At the DFT-HSE06 level, Rb₂CsIrO₆ in Fm3̄m shows an onset energy of strong light absorption (abs. coeff. 10/μm) of 2.409 eV, a 589 nm reflectivity of 24.13 %, an index of refraction n for 589 nm light of 2.929, an optical extinction coefficient at a wavelength of 589 nm of 0.068, an index of refraction n for 193 nm light of 1.729 and an optical extinction coefficient at a wavelength of 193 nm of 0.001.
At the rVV10 level, SnFBr in P2₁/m shows an average volume per atom of 26 A^3/atom.
According to DFT-PBEsol, Ru3LiSi2 in P4/mmm has a (ρλ)_ab of 5.778 10⁻¹⁶ Ω m², a c-axis resistivity–mean free path product of 11.09 10⁻¹⁶ Ω m², an isotropic Poisson ratio (VRH) of 0.273, a longitudinal wave velocity of the polycrystalline aggregate of 5.992 km s⁻¹, an isotropic aggregate VS of 3.347 km s⁻¹ and a θD from elastic constants of 481.6 K.
According to DFT-r2SCAN, ScZr₂Al in I4̄m2 has an electronic density of states near the Fermi level (within about 0.2 eV) of 0.734 states/eV per atom, an average band velocity magnitude at EF of 2.440 10⁵ m/s, a polarization-averaged intraband plasma energy of 2.284 eV, an intraband plasma energy for polarisation parallel to the basal plane of 2.097 eV, an ωp ∥ c of 2.618 eV and a mean ρ0 × λ over crystal directions of 28.20 10⁻¹⁶ Ω m².
At the PET-OMAD-S+D3(BJ) (machine-learned potential) level, Al₃Tl₂P₃S₃ in Pm shows an average volume per atom of 22 A^3/atom.
According to DFT-HSE06, Al3GaN2AsP in Cm has an average volume per atom of 15 A^3/atom.
According to DFT-r2SCAN, CaZrPbO5 in P-1 (+1.2% uniaxial strain along [100]) has a total (electronic + ionic) dielectric constant of 34.
At the BEEF-vdW level, Ga₂AlPAs₂ in I4̄m2 (under biaxial strain of -0.8% in the (001) plane) shows an average volume per atom of 23 A^3/atom.
At the r²SCAN+SOC level, ScZrP₂ in P4/mmm shows an average volume per atom of 19 A^3/atom.
At the DFT-PBEsol level, Ca₃BeN₂O in P4/mmm shows an E_form of -1.6 eV atom⁻¹.
According to rev-vdW-DF2, CdN₆ in C2 (P = 10 GPa) has an average volume per atom of 11 A^3/atom.
At the r²SCAN+rVV10 level, Sn₅Pb₃O₁₂ in P1 shows a CBM effective mass of 1.05 mₑ.
At the r²SCAN+D4 level, CsCaP in P4/nmm (under biaxial strain of -0.5% in the (001) plane) shows an energy relative to the unstrained structure of 0.257 meV per atom and a mean in-plane normal stress in the tension-positive convention of -0.239 GPa.
According to HSE06+BSE, Li₇TaO₆ in R3 ((0001) in-plane biaxial strain of +2.4%, no out-of-plane cell relaxation) has a lowest direct exciton binding energy of 1.903 eV, a first bright exciton energy EX of 4.197 eV and an index of refraction at 589 nm (excitons included) of 2.003.
At the DFT-PBEsol level, CoCuAl₂ in Fm3̄m shows an electronic density of states near the Fermi level (within about 0.2 eV) of 0.521 states/eV per atom, an average band velocity magnitude at EF of 5.483 10⁵ m/s, a Hill-averaged shear modulus GH of 70.09 GPa, a modulus of elasticity (Hill average) of 183.7 GPa, an elastic stiffness coefficient c11 of 202.5 GPa and an elastic stiffness coefficient c12 of 140.9 GPa.
According to DFT-HSE06, RhNiCu₂ in Pmm2 (remark: doubtful) has an average volume per atom of 12 A^3/atom.
At the optB86b-vdW level, SiSbTe₃ in R3̄ shows an E_form of -0.1 eV atom⁻¹.
According to HSEsol, HfZrPb in P4/nmm (constrained to the HfZrSn lattice) has an electronic density of states near the Fermi level (within about 0.2 eV) of 0.541 states/eV per atom.
At the MACE-MPA-0 (machine-learned potential) level, HfPt₂Cu in P4/mmm (remark: without LO-TO splitting) shows a highest optical phonon frequency at Γ of 175 1/cm.
At the MACE-MPA-0 (machine-learned potential) level, InGaTe₂ in I4/mcm shows an average volume per atom of 31 A^3/atom.
At the DFT-PBEsol level, LiTaIrAl in F4̄3m (P = 4 GPa) (remark: without LO-TO splitting) shows a highest optical phonon frequency at Γ of 469 1/cm.
At the optB86b-vdW+U level, YZr₂N₃ in P3̄m1 shows an average volume per atom of 13 A^3/atom.
At the r²SCAN+SOC level, γ''-NbNi₃ in I4/mmm ([110] axis strained by +1%, remaining dimensions unchanged) shows an electronic density of states near the Fermi level (within about 0.2 eV) of 0.403 states/eV per atom, an average band velocity magnitude at EF of 4.145 10⁵ m/s, an energy relative to the unstrained structure of 1.361 meV per atom and a uniaxial stress (tension positive) of 3.589 GPa.
According to GFN1-xTB (tight binding), brookite titania in Pbca has a min. optical phonon freq. at Γ (imag. as negative) of 84.65 1/cm.